Calculations on In₄Se₃S (Cm) with r2SCAN+D3(BJ) yield a mean interlayer distance of 8.375 angstrom.
With PBE+D3(BJ), we obtain for Ga₄TeSe₃ (P2/m) a mean interlayer distance of 8.089 angstrom.
With PBE+D3(BJ), we obtain for BiSbSeTe₂ (C2/m) a mean interlayer distance of 9.845 angstrom.
With rev-vdW-DF2, we obtain for YVS₆ (Pm) a mean interlayer distance of 9.156 angstrom.
Calculations on W₂MoS₃Se₃ (Cm) with r2SCAN+D3(BJ) yield a mean interlayer distance of 6.393 angstrom.
Calculations on MoSeTe (Pm) with PBE+D3(BJ) yield a mean interlayer distance of 6.719 angstrom.
With PBE+D3(BJ), we obtain for MgZnCl₄ (C2/m) a mean interlayer distance of 5.868 angstrom.
Calculations on MnPSe₃ (C2/m) with rVV10 (remark: not the ground state) yield a mean interlayer distance of 6.724 angstrom.
Calculations on WMoS₂Se₂ (Pm) with r2SCAN+D3(BJ) yield a mean interlayer distance of 6.331 angstrom.
Calculations on Hf₃ZrS₈ (C2/m) with PBE+D3(BJ) yield a mean interlayer distance of 5.747 angstrom.
Calculations on InSbTe₃ (C2/m) with PBE+D3(BJ) yield a mean interlayer distance of 9.824 angstrom.
Calculations on W₂S₃Se (Pm) with rev-vdW-DF2 yield a mean interlayer distance of 6.303 angstrom.
Calculations on BiSb₅Se₃Te₆ (Cm) with r2SCAN+rVV10 yield a mean interlayer distance of 10.17 angstrom.
Calculations on V₂MoO₈ (Cm) with rVV10 yield a mean interlayer distance of 4.225 angstrom.
Calculations on Sb₄Se₃S₃ (P2/m) with PBE+D3(BJ) yield a mean interlayer distance of 9.213 angstrom.
With PBE+D3(BJ), we obtain for Mg3CuCl8 (P2/m) a mean interlayer distance of 5.808 angstrom.
Calculations on SbAsO₄ (P2₁/m) with r2SCAN+D3(BJ) yield a mean interlayer distance of 5.304 angstrom.
Calculations on Mo₃S₄Se₂ (Cm) with PBE+D3(BJ) yield a mean interlayer distance of 6.172 angstrom.
With PBE+D3(BJ), we obtain for W₃MoS₆Se₂ (Cm) a mean interlayer distance of 6.132 angstrom.
With PBE+D3(BJ), we obtain for Bi2Sb2SeTe5 (P2/m) a mean interlayer distance of 10.04 angstrom.
Calculations on TiMoTe₄ (C2/m) with rev-vdW-DF2 yield a mean interlayer distance of 6.858 angstrom.
Calculations on HfSnSe₂Te₂ (Pm) with PBE+D3(BJ) yield a mean interlayer distance of 6.454 angstrom.
With PBE+D3(BJ), we obtain for Mo3SeS5 (Cm) a mean interlayer distance of 6.052 angstrom.
Calculations on TiSnS₄ (P2/m) with PBE+D3(BJ) yield a mean interlayer distance of 5.567 angstrom.